Calculated properties

LiGa₃Al₂Te₂Se₆ (space group C2) | r2SCAN+rVV10 | net moment: 0.00 μB/atom
Be₄W₂H₁₂C₃O₈F₄ (space group Cmc2₁) | r2SCAN+rVV10 | net moment: 0.00 μB/atom
Ca₃HfSnO₇ (space group Pmc2₁) | r²SCAN | net moment: 0.00 μB/atom
Li₂VF₆ (space group Pnma) | r2SCAN+rVV10 (remark: the magnetic order is undecided) | net moment: 0.11 μB/atom
Au₃Ti₇N₅ (space group P3m1) | r²SCAN | net moment: 0.00 μB/atom
Fe₈Ga (space group I4/mmm) | r²SCAN | net moment: 2.32 μB/atom
Ca₃Mg₂Ge₂WO₁₂ (space group I4₁/acd) | r²SCAN | net moment: 0.00 μB/atom
Fe₉Al₂B₉ (space group Cmcm) | r²SCAN | net moment: 0.78 μB/atom
Ga3AlSbAs3 (space group P3m1) | r2SCAN+rVV10 | net moment: 0.00 μB/atom
Rb₄Li₃CuSe₂S₂ (space group P4̄m2) | rev-vdW-DF2 | net moment: 0.00 μB/atom
RbVMoO₆ (space group Pnma) | r²SCAN | net moment: 0.00 μB/atom
manganese(IV) selenite (space group P2₁/c) | HSE (remark: the magnetic order is undecided) | net moment: 0.00 μB/atom
TiMoTe4 (space group Pmn21) | r2SCAN+D4 | net moment: 0.00 μB/atom
Ba2Ir9Al9 (space group P4/nmm) | r2SCAN+rVV10 (remark: the magnetic order is undecided) | net moment: 0.00 μB/atom
Pd4S (space group P-421c) | r²SCAN | net moment: 0.00 μB/atom
Li2HfCl6 (space group P-31m) | HSE06+D3 | net moment: 0.00 μB/atom